[ωB97M-V//ωB97X-D3(BJ)] gas-phase dissociation NbCl5(OMe2)⁻ → NbCl5⁻ + Me2O (remark: not checked against measurements): dissociation energy at 0 K = 0.53 eV
[PBEsol ΔSCF on r2SCAN+rVV10 geometries] a-SiO₂ functionalized with OH at 4.1 groups/nm², O atom (in C2H5OSi; bonded to C and Si) of the adsorbed product of the step O-H* + (O)2Si(OEt)2* → (O)3Si(OEt)* + EtOH (earlier: Si(OEt)4 binds at O-H and loses OEt as EtOH, then the grafted group loses OEt as EtOH to another O-H), coverage 0.69 per nm² (remark: its lab check passed, but had no case like this; one small patch, and a learned potential made the glass; the surface is metastable, as it has a lower form; the product may have lower forms): BE(O 1s) relative to E_vac of the surface prior to adsorption (single-line experimental calibration) = 537.87 eV, O 1s BE shift from the substrate signal = -0.29 eV
[r²SCAN] Mo1 Si2 in I4/mmm, tetragonal, Os_Mo center: q_Bader(Os) = -1.14 e, Os site moment, m(Os) = 0 Bohr magnetons, relaxation volume = -2.3 Å3, nearest Os–Si separation = 2.63 Å, nearest Os–Mo separation = 3.17 Å
[HSE06] cubic Y₂O₃ in Ia3̄, cubic, Hf_Y–Ca_Y, charge -1, spin 1/2, on the Y site with 6 O at a mean 2.28 Å and the Y site with 6 O at a mean 2.28 Å, about C1 symmetry, nucleus: O with 4 Y at 2.21 to 2.28 Å, 4.16 Å from the atom with the most spin: spin-up minus spin-down p occupation in the atom's PAW sphere = 0.012 electrons
[r²SCAN] Os1 Si1 in Pm3̄m, cubic, free-standing (111) nanofilm (thickness 1.1 nm), 13 atomic layers, both faces Si-terminated, 300 K, current along [10-1] (remark: not checked against measurements): G_ball/W (ΔEF = -0.2 eV) = 9.33 G₀/nm, G_ball/W (ΔEF = -0.1 eV) = 9.05 G₀/nm, G_ball/W (ΔEF = +0.1 eV) = 7.53 G₀/nm, G_ball/W (ΔEF = +0.2 eV) = 6.80 G₀/nm
[r2SCAN on HSE06 geometries] monoclinic HfO2 in P21/c, F on O's site next to Y on Hf's site, charge -1, spin 1/2, on the O site with 3 Hf at a mean 2.08 Å, about C1 symmetry, nucleus: Hf with 7 O at 2.07 to 2.25 Å, 3.19 Å from the atom with the most spin: net unpaired spin inside the atomic Voronoi polyhedron = 0.159 electrons
[LDA] Ca-doped wurtzite Zn₀.₆₇Mg₀.₃₃O with Ca on 8.33% of cation sites, stress-free, one quasi-random Zn28Mg16Ca4O48 cell, uniform polarization reversal through the layered hexagonal structure (remark: not checked against measurements): polarization reversal barrier = 42.3 meV per formula unit, energy difference between the reversed and initial states at fixed dopant positions = 0.1 meV per formula unit, Ps = ΔP/2 along the c axis = 79.7 μC/cm²
[r²SCAN] amorphous gallium zinc oxide with an atomic Ga:Zn ratio of 1:2, O atom (bonded to 2 Ga and 1 Zn; 3.02 Å from the defect) at interstitial H (charge -1; as H on metal; nearest metals Ga at 1.6 Å, Zn at 1.7 Å, Zn at 2.8 Å, Ga at 3.1 Å and Zn at 3.4 Å) (remark: not checked against measurements; a learned potential made the glass; usually not the lowest form at this charge; includes a lasting rearrangement of the glass; without the cell's charged background, about 0.2 eV higher per unit of positive charge; with the core hole its sign may differ): O 1s XPS binding energy shift (initial-state approximation) referenced to the mean of all O sites in the defect-free film = 0.21 eV, O 1s binding energy shift in the initial-state approximation, relative to the same atom without the defect = -0.19 eV
[RPBE//rev-vdW-DF2] the reaction Ni(CH3N(CH3)CH2C(CH3)O)* → Ni* + CH3N(CH3)CH2C(CH3)O* on Ni/Si-terminated NiSi(010) (axes b < a < c) (remark: the barrier may be too low, as DFT didn't follow the whole path): activation energy from the adsorbed reactant = 0.61 eV
[r²SCAN] amorphous oxide with a metal composition of In:Ga:Zn = 2:3:1, Zn atom (bonded to 4 O; 3.83 Å from the defect) at an O vacancy holding one H (charge +1; as H on metal; the missing O was bonded to 1 In and 2 Ga; nearest metals Ga at 1.8 Å, In at 1.9 Å, Ga at 2.8 Å, Ga at 3.3 Å and Ga at 3.4 Å) (remark: such values missed their lab check; a learned potential made the glass): ⁶⁷Zn quadrupolar coupling constant C_Q = 21.4 MHz, electric field gradient asymmetry parameter = 0.51
[r²SCAN] zinc-blende InP in F-43m, Mg on In's site next to P on In's site, charge +1, Cs symmetry, local vibrational mode: the 11th highest of 12 found about its light atoms, in a phonon gap (remark: further local modes may be missing): fraction of the mode's kinetic energy localized on the defect's P atom = 0.23, maximum single-atom fractional contribution to the kinetic energy of the mode among the 3 phosphorus atoms 2.27 Å from the defect's phosphorus atom = 0.17, proportion of the mode's vibrational kinetic energy localised on one P neighbour 2.27 Å from the P of the defect (2nd highest of 3 such neighbours) = 0.15, fraction of the mode's kinetic energy on one P atom 2.27 Å from the defect P (3rd largest among 3 such atoms) = 0.07, E_kin(atom)/E_kin(mode) for one P at 2.23 Å from the defect P = 0.05, fraction of the mode's kinetic energy localized on the defect's Mg atom = 0.02
[HSE06] wurtzite AlN in P63mc, Y on Al's site next to Zr on Al's site, charge 0, spin 1/2, about Cs symmetry, nucleus: Zr with 5 N at 2.05 to 2.72 Å, part of the defect and with the most spin: net unpaired spin inside the atomic Voronoi polyhedron = 0.529 electrons, s-orbital spin population in the atom's PAW sphere = 0.035 electrons, spin-up minus spin-down p occupation in the atom's PAW sphere = -0.001 electrons, atomic d spin population ρd (PAW sphere) = 0.364 electrons
[PBEsol in Quantum ESPRESSO on r2SCAN+rVV10 geometries] polar o-phase (Pca21) HfO₂ (001) layer between two grounded Co-terminated CoSi₂ (001) contacts, 8 cation planes thick, fluorite-type CoSi2 strained to fit the film, abrupt single-domain model, polarization counted from cubic fluorite (remark: not checked against measurements; the electrode is strained by up to 5.6%): electric field across the film thickness (negative when opposing the polarisation) = 8.9 MV/cm
[ωB97M-V/SMD//B3LYP-D4 with no outer waters] formation of [Hf(C₁₀H₁₄N₂O₈)(H₂O)₂]²⁺ from [Hf(OH)₂(H₂O)₆]²⁺ and C₁₀H₁₆N₂O₈ with release of 6 H₂O in aqueous solution, ligand, in any protonation state: ethylenediaminetetraacetate (remark: not checked against measurements, and ωB97M-V/SMD's mean absolute error on binding constants is 9.3 log units): log10 equilibrium constant (25 °C) = 22.3, standard reaction free energy ΔG° at 25 °C = -127.1 kJ/mol
[HSE06] corundum (Al₂O₃), Y_Al–Ga_Al, charge -1, spin 1/2, about C1 symmetry, nucleus: Ga with 4 O at 1.88 to 2.23 Å, part of the defect and with the most spin (remark: this charge is never the stable one; the isotropic part lacks core polarization): isotropic hf interaction constant a of ⁶⁹Ga = 7188 MHz, ⁶⁹Ga anisotropic hyperfine parameter b (A∥ = a + 2b) = 38.5 MHz
[PBE0-D3(BJ)//ωB97X-D3(BJ)] ligand-exchange channel of the gas-phase Si(OCH₃)₄ + SiH₃N(CH₃)₂ reaction leading to Si(N(CH₃)₂)(OCH₃)₃ + SiH₃OCH₃ (remark: not checked against measurements): TS enthalpy at 298 K relative to separated reactants (singlet pathway, step 1 of 2) = 37.7 kJ/mol
[PBE0-D3(BJ)/SMD//B3LYP-D4] aqueous cleavage of the In-O bond of In(OH)2(H2O)-OZn(OH)(H2O)2 (a cluster model of an oxide of In, Ga, Zn or Sn, such as IGZO or ITO) by H2O2 (keeping its O-O bond), 3 further explicit waters, etchant at 1 mol/L, a path on which the metal first binds the new group (remark: this method missed its lab check; includes the metal's uptake of water; the metal may hold too few waters; forms with a further bridge, which can be much lower, were left out): relative Gibbs energy of TS1 (In-O formation, 25 °C, separated reactants taken as zero) = 1.3 kJ/mol, G(first intermediate) − G(separated reactants) at 25 °C (intermediate with the bond intact and a new non-water group on the metal) = 2.0 kJ/mol, G_rel of intermediate 2 after coordination of a new non-water ligand to the metal and before bond cleavage (25 °C, reference: separated reactants) = -9.1 kJ/mol, TS3 free energy vs. free reactants (In-O bond rupture, 25 °C) = 26.8 kJ/mol, G(product complex) − G(separated reactants) at 25 °C = 3.4 kJ/mol
[PW6B95-D3(BJ)//ωB97X-D3(BJ)] exchange reaction Ta(CH₃)₃Cl₂(g) + GeH₄(g) → TaH(CH₃)₃Cl(g) + GeH₃Cl(g) (remark: not checked against measurements): ΔH_rxn at 298 K = 117.9 kJ/mol
[ωB97X-D3(BJ)] gas-phase protolysis MoH2(EtCp)2 + HCl → MoH(EtCp)2Cl + H2: Mo–Cl internuclear separation for the new bond in the first-listed product = 2.46 Å, Mayer bond order of the first product's new molybdenum–chlorine bond = 0.81, first product's Hirshfeld charge on molybdenum = 0.43 e, d(H–H) of the new bond in the second product = 0.76 Å, Mayer bond order of the newly formed hydrogen–hydrogen bond in the second product = 1.00
[PBEsol on HSE06 geometries] monoclinic ZrO2 in P21/c, N on O's site next to N on O's site, charge +3, spin 1/2, on the O site with 3 Zr at a mean 2.09 Å and the O site with 3 Zr at a mean 2.09 Å, about C1 symmetry, nucleus: Zr with 5 O at 2.01 to 2.13 Å and 2 N at 2.30 to 2.36 Å, 2.3 Å from the atom with the most spin (remark: the isotropic part lacks core polarization): ⁹¹Zr anisotropic hyperfine coupling constant b (A∥ = a + 2b) = -11.6 MHz
[rev-vdW-DF2] bare Pt(111) surface, ordered monolayer of the carboxylic acid C9H18O2 (R-COOH → RCOO* + ½ H2, R = octyl), 4.28 molecules per nm², 2 per cell (remark: this kind of calculation missed its lab check; such tilts were far too large): mean polar angle of the tail axes w.r.t. the surface normal = 38.5 °
[RPBE] diffusion of the pair of substitutional Si and a vacancy on Ta sites along the (11-22) twin boundary in WC-type TaN (remark: not checked against measurements): migration energy barrier in the [11̄00] direction = 2.69 eV, migration energy barrier in the [112̄3̄] direction = 2.48 eV
[r2SCAN+rVV10] vitreous As₂Se₃, reaction Se-Se + HF → Se-F + H-Se of one molecule with one Se-Se bond, at one 2.35 Å bond picked for a low transition state, for a low product and as typical, with the attacked Se bonded to 1 Se and 1 As, and the leaving Se to 1 Se and 1 As at an angle of 101° to the bond (remark: a learned potential made the glass; other bonds change too; the highest of 2 saddles; the attacked bond doesn't fully break): transition-state ΔZPE with respect to the free molecule and the bare glass = -0.04 eV
[RPBE ΔSCF on r2SCAN+rVV10 geometries] clean W(110) surface, O atom (in OH; bonded to H, and to 3 W of the surface) of the adsorbed product of the step H2O → OH* + H* (H2O dissociates at a bond to H), coverage 0.88 per nm² (remark: its lab check passed, but had no case like this; the product may have lower forms): O 1s core-level binding energy (CLBE, Fermi-level reference, aligned to one measured peak) = 532.66 eV
[HSE06-D3(BJ)//r2SCAN+rVV10] (0001) face of β-Si₃N₄ bearing 6.0 NH₂ and 6.0 NH per 100 Å², reaction N-SiH3* + N2H4 → N-SiH2(NHNH2)* + H2 (co-reactant's ligand exchange; following N-H* + SiH3(NiPr2) → N-SiH3* + HNiPr2; the grafted Si is bonded to one NH of the surface), 1.50 nm² cell (remark: not checked against measurements): adsorption energy prior to reaction (negative values indicate binding) = -0.44 eV, E(separated products) − E(separated reactants) = -0.36 eV, energy of the separated products relative to the separated reactants for the best site identified = -0.54 eV, net energy change for adsorption plus surface reaction, starting from separated reactants and excluding product desorption = -0.44 eV, energy change on desorption of the product molecule (adsorbed → gas) = 0.08 eV
[GGA-PBEsol] a single Ti adatom on Ag(111), unreacted with the surface (remark: the same calculation in r2SCAN+rVV10 missed its lab check): E_bind vs. free atom (> 0 if bound) = 3.09 eV
[RPBE + defect scattering theory] Co1 Si2 in Fm3̄m, cubic, one excess Ga atom, having taken the site of one Co, which it pushed off (remark: not checked against measurements; less reliable, as a host atom has left its site; probably only metastable against splitting into two defects): dilute-limit defect resistivity per at.% = 15.2 μΩ cm per at.%
[HISS] an O vacancy with added 2 H near the interface of amorphous Al2O3 on amorphous SiO2, 2.6 Å into the amorphous Al2O3 from interface 1 (remark: one site in one model; not checked against measurements): energy required to remove 2 H as free atoms, with the charge staying at 0 = 6.18 eV, Eb relative to 2 free H atoms (positive if bound), EF at the CBM of a-Al₂O₃ = 5.83 eV
[r²SCAN] (V_N + 2H) defect near the interface of Al₂SiO₅ with the GaN(0001) substrate, 1.5 Å into the GaN from interface 1, the Ga face, (0001), of GaN against Al2SiO5 (remark: one site in one model; its depth differs with its charge; not checked against measurements): energy required to remove 2 H as free atoms, with the charge staying at 0 = 4.81 eV, energy required to remove 2 H as free atoms, with the charge staying at -1 = 4.29 eV
[binary-encounter-Bethe (BEB) theory on G0W0 levels//ωB97X-D3(BJ)] gaseous MgCp(OSiMe3), name: (cyclopentadienyl)(trimethylsiloxo)magnesium (remark: not checked against measurements): position of the maximum in the electron ionisation cross-section = 70 eV
[a mean-field microkinetic model on rev-vdW-DF2 (worse than guessing on published processes)] thermal ALD of Ni2Si on Ni-terminated δ-Ni2Si(100) (axes b < a < c) from Ni(CH2CHCH2)Cp, then SiH3N(CH3)2, doses: 10 Pa for 2 s then 100 Pa for 10 s, with 5 s purges (remark: this model missed its lab check; growth from the precursor alone may be false; the precursor already loosens a ligand as it lands; the model has no sink for the precursor's carbon, so any that stays limits growth; saturation is unsure, as dense layers rebuild the surface; no growth of Ni2Si, with solid C favoured; that may be false, as this functional puts deposition too far uphill; not yet steady): net growth per cycle of nickel at a deposition temperature of 100 °C = 0.00 atoms/nm²
[TASK] interstitial H near the interface of SiO2 on relaxed Si0.75Ge0.25(001), 0.2 Å into the Si0.75Ge0.25 from interface 1, bonded to 2 Si at charge +1, bonded to 1 Si at charge -1 (remark: one site in one model; a metastable level in HSE06; its depth differs with its charge; the same calculation in HSE06 missed its lab check): 0/-1 CTL relative to the Si₀.₇₅Ge₀.₂₅ VBM = 0.39 eV